When the vacancy–Zn complex (V_Cu–Zn_Cu) in Cu₂O (space group Pn-3m, #224) (charge 0, atom: Cu with 2 O at 1.85 to 1.86 Å, 2.7 Å from the defect) is calculated with PBEsol ΔSCF on r2SCAN geometries (remark: such values missed their lab check, which had only other elements), the Cu 2p core-level shift relative to the perfect crystal is 0.15 eV.